Computed values

crystal	space group	case	method	remark	result
(11-20)-oriented Cu1 Ge2 La2 Ni1 surface	P-6m2	4.2 Å thick film	r²SCAN+rVV10	-	surface energy 1.45 J/m2
P2 Sr1 Zn2	I4/mmm	point defect Ag_Zn, 1/10 substitution	DFT-HSE06	doubtful: it includes the strain energy of another functional's geometry	substitution energy 1.12 eV